Computed values

CoCNO2H5Cl2 (C2/c) | HLE16 | calculated highest occupied to lowest unoccupied eigenvalue gap: 0.591 eV
Zr3SnSi (Cmmm, orthorhombic) | r²SCAN | crystal density: 6.724 g/cm^3 | mean NN distance: 2.769 Å | lattice parameter a: 10.51 Å | unit-cell edge length b: 10.54 Å | unit cell dimension c: 3.748 Å | mean separation ⟨d⟩ between tin and its 9 closest neighbors: 2.963 Å
La2Co2GeSi (P4mm, tetragonal) | r²SCAN | net magnetization: 0.17 Bohr magnetons per atom
(100)-oriented Au5Cu4Ga2 surface (C2/m, monoclinic), 4.3 Å slab | HSE | calculated band gap: 0.00 eV
NiAs-type AlAs, Si(As), 1-in-36 replacement | r2SCAN+SOC | density of states within about 0.4 eV of the Fermi energy: 0.210 states/eV per atom
Ca9In4N (P-1, triclinic) | r²SCAN | density of states within about 0.4 eV of the Fermi energy: 0.633 states/eV per atom
(101)-oriented RhSn2 surface (I4/mcm, tetragonal), 4.2 Å slab | HSE | calculated band gap: 0.00 eV [expt.: bulk RhSn2 (C16, I4/mcm): band gap = 0 eV (a metal, no gap)]
Hf4FeSi (P4/mcc, tetragonal) | mBEEF | calculated band gap: 0.00 eV
Mg2PdO4 (Imma), Li substituting for Mg (6-fold site), 1 in 16 | GGA-PBEsol (remark: doubtful: the moment doesn't fit the electron count, so bands are partly filled on this k-mesh) | cell spin magnetic moment: 0.793 μ_B | highest spin moment of any atom: 0.079 μ_B
Ru6ZnSi5 (C2/m, monoclinic), Zn(Ru)^0 (next to 6 Ru, 6 Si and 2 Zn), 24-atom cell, μi = μi(pure element) | PET-MAD-S 1.6 (machine-learned potential) | ΔEf: 1.65 eV
BaLaZn2Si2 (P-3m1) | HSE (remark: doubtful: it includes the strain energy of another functional's geometry) | heat of formation: -0.56 eV atom⁻¹
YIr2GaSi (P4/nmm, tetragonal) | PET-OMat-S (machine-learned potential) | heat of formation: -0.95 eV atom⁻¹
Mn3Si (Fm-3m), Ir substituting for Mn (next to 8 Mn), 8.33% Ir | PBEsol+DMFT | largest screened d-shell local moment in the paramagnetic phase: 2.275 μ_B | maximum instantaneous local moment of a d shell: 2.730 μ_B
TiTa2Fe3 (P4/mmm, tetragonal), Ru(Fe) (14-fold site), 1-in-12 replacement | MACE-MPA-0 (machine-learned potential) | energy of substitution: -0.46 eV
ordered Cd0.75Hg0.25Te (Pmm2, orthorhombic) | MN12-SX | calculated maximum gap around the Fermi energy: 1.042 eV | calculated highest occupied to lowest unoccupied eigenvalue gap: 1.042 eV [expt.: Cd0.75Hg0.25Te (alloy, F-43m): optical gap = 1.15 eV (film, electrodeposited as x = 0.72, annealed at 300 C with Hg loss, optical absorption)]
TaSiP, (100)-cut slab, around 8 Å in thickness, indices relative to the ordered structure's axes, outermost Ta exchanged for W | GGA-PBEsol | density of states within about 0.2 eV of the Fermi energy: 0.226 states/eV per atom
(100)-oriented ramsdellite-type TiO2 surface, 14.1 Å slab | HSE (remark: doubtful: it includes the strain energy of another functional's geometry) | specific surface energy: 0.53 J/m^2 [expt.: TiO2 (rutile, P42/mnm): mean surface energy = 2.2 J/m² (calorimetry)]
(010)-oriented Ag3Zn2F8 surface (C2/m, monoclinic), 9.6 Å slab | GGA-PBEsol | workfunction: 6.66 eV
Ag2HgGeSSe3 (Cm), (010) surface, 8.3 Å film | WC | EA: 4.35 eV
In2Ga4P5As (P3m1, trigonal), Cd(Ga) (site 2 of 4), 1-in-16 replacement | r²SCAN | energy of substitution: 1.33 eV
BaSrAl4S4Se4 (C222, orthorhombic) | PET-OMAD-S+D3(BJ) (machine-learned potential) | incompressibility: 39 GPa
NiAl2O4 (I4_1/amd, tetragonal), Mn(Ni), 1-in-4 replacement | PBEsol+DMFT | largest screened d-shell local moment in the paramagnetic phase: 4.800 μ_B | maximum instantaneous local moment of a d shell: 4.820 μ_B
SrAg2InGa (Imm2, orthorhombic) | GGA-PBEsol (remark: without LO-TO splitting) | maximum zone-center phonon frequency (no LO-TO splitting): 193 cm-1
YCuOSe (P4/nmm, tetragonal), Pd(Cu), 1-in-8 replacement | SevenNet-l3i5 (machine-learned potential) | energy of substitution: 0.30 eV